DFT results

## clean cobalt (0001) surface, reaction Ru(tmm)(CO)3 → C7H5O3Ru* + H* (by C-H scission; Ru(tmm)(CO)3 = tricarbonyl(trimethylenemethane)ruthenium) at a full inhibitor layer of butanethiol (bound by BuSH → C4H9S* + ½ H2; 6.1 per nm²), 1.47 nm² cell
optB88-vdW//r2SCAN+rVV10 results
remark: not checked against measurements; the inhibitors move aside, over an unknown barrier; the top may be a constrained point on the way into the layer
ΔE_TS (vs. separated reactants): 6.54 eV
shift of the transition-state energy by the inhibitor, inhibited less uninhibited surface, each at its best site: 8.50 eV